First-principles data

| compound | space group | case | method | remark | result |
|---|---|---|---|---|---|
| CoSF | No. 10 | - | r²SCAN and HSE06 | - | centre of the most intense infrared absorption band 306 cm-1; maximum IR mode intensity 156 km/mol; total infrared intensity 402 km/mol; ωLO,max 388 cm-1 |
| Ca4CuP3 | No. 194 | - | r²SCAN | - | ωLO,max 363 cm-1 |
| Sr4RuO6 | No. 167 | - | r²SCAN and HSE06 | - | low-frequency dielectric constant 15.5 |
| Mg2GaO2(BO3) | Pbam | - | r²SCAN | - | Mg phonon band center 348 cm-1; Ga phonon band center 231 cm-1; B phonon band center 909 cm-1; O phonon band center 508 cm-1 |
| half-Heusler ScAuSn | F-43m | holes | HSE06 with spin–orbit coupling | - | thermopower at room temperature for a doping level of 1e+18 cm⁻³ 140 μV/K; thermopower at room temperature for a doping level of 1e+19 cm⁻³ 259 μV/K; thermopower at room temperature for a doping level of 1e+20 cm⁻³ 104 μV/K; thermopower at room temperature for a doping level of 1e+21 cm⁻³ 26 μV/K |
| SrPd2Ga5 | No. 71 | - | r²SCAN | - | Drude plasma frequency 5.2 eV; root mean square electron velocity on the Fermi surface 0.87 ×10⁶ m/s; Fermi-level density of states g(EF) summed over spin 0.26 per eV per atom; dimensionless electron–phonon coupling (EPC) strength λ 0.53; transport EPC parameter 0.54; energy below which phonons contribute 50% of the transport coupling constant λtr 8.5 meV |
| AgCuIn2Te2Se2 | No. 5 | - | r²SCAN with spin–orbit coupling | The undoped crystal's own electrons and holes change the coefficient by 10 μV/K or more up to 10¹⁸ per cm³ at 300 K, up to 10¹⁹ at 600 K and up to 10²⁰ at 900 K, and the second set's often at heavier doping and lower temperature too. Those values, of which some even have their sign reversed, hang on the gap, and on giving electrons and holes the same relaxation time. r2SCAN usually makes a gap too narrow. HSE06 gives these bands a gap of 0.65 eV | intrinsic Seebeck coefficient at room temperature with DOS scattering -205 μV/K; intrinsic Seebeck coefficient at 600 K with DOS scattering -103 μV/K; intrinsic Seebeck coefficient at 900 K with DOS scattering -73 μV/K |
| HfTi2Ni3PdAs4 | No. 6 | CB electrons | HSE06 with spin–orbit coupling | - | thermopower at room temperature for a doping level of 1e+18 cm⁻³ -13 μV/K; thermopower at room temperature for a doping level of 1e+19 cm⁻³ -13 μV/K; thermopower at room temperature for a doping level of 1e+20 cm⁻³ -17 μV/K; thermopower at room temperature for a doping level of 1e+21 cm⁻³ -34 μV/K |